HSE06 with spin-orbit coupling, spins along c predicts that AgHg2FeTe4 (space group I-42m, no. 121) (spins: c) has a band gap by HSE06 with spin-orbit coupling of 0.59 eV.

r²SCAN predicts that VCu (space group Cmmm, no. 65) has a formation energy of 0.02 eV per atom.

r²SCAN gives the Zr5Pt3C(11-20) surface (space group P6_3/mcm, no. 193) a surface energy of 1.99 J/m².

r2SCAN+U predicts that NiMo2O6 (space group Pbcn, no. 60) has a volume of 10.9 Å³ per atom.

r²SCAN predicts that Sc2GaP (space group Cmcm) has a formation energy of -1.18 eV per atom.

r2SCAN+rVV10 predicts that FeInIrS5 (space group P3m1, no. 156) has a formation energy of -0.45 eV per atom.

r²SCAN predicts that ZnAuF3 (space group Pmma, no. 51) has a formation energy of -1.75 eV per atom.

r²SCAN predicts that LaCu2Au4 (space group I4/mmm, no. 139) has a volume of 18.5 Å³ per atom.

r2SCAN+U gives NiAlTaO6 (space group P2/c, no. 13) a calculated band gap of 1.50 eV.

r2SCAN+U gives NiFeHTeO6 (space group P1, no. 1) a volume of 10.1 Å³ per atom.

r2SCAN+U+rVV10 predicts that CrMoF7 (space group P-1, no. 2) (remark: the magnetic order is undecided) has a magnetic moment of 0.06 μB per atom.

r2SCAN+rVV10 gives Co2BPSe6 (space group R3, no. 146) a formation energy of -0.33 eV per atom.

r²SCAN gives TmNiP (space group P6_3/mmc, no. 194) a formation energy of -1.35 eV per atom.

HSE06 gives Cs6BeGe8 (space group Fmm2, no. 42) a calculated band gap of 1.43 eV.

r2SCAN+rVV10 gives ZrN2O5 (space group C2/m, no. 12) a volume of 14.3 Å³ per atom.

r2SCAN+U+rVV10 gives MoBr2F2 (space group Cmce, no. 64) a volume of 23.3 Å³ per atom.